LAK on r²SCAN geometries run on amorphous In-Ga oxide (In:Ga = 3:1), In atom (bonded to 5 O; 3.19 Å from the defect) at an O vacancy (charge +2; the missing O was bonded to 2 In and 1 Ga; nearest metals In at 2.4 Å, In at 2.5 Å, Ga at 3.0 Å, In at 3.2 Å and Ga at 3.4 Å) (remark: such values missed their lab check, which had only other elements; a learned potential made the glass) finished: ¹¹⁵In C_Q = 230 MHz